First-principles data

[DFT-LDA] monoclinic Sn₃Te₂S₂ in C2/m (remark: doubtful: it includes the strain energy of another functional's geometry): formation energy = -0.36 eV atom⁻¹
[DFT (r2SCAN)] LaAuAsH in P3m1, (11-20) surface, 6.5 Å film: theoretical band gap = 0.44 eV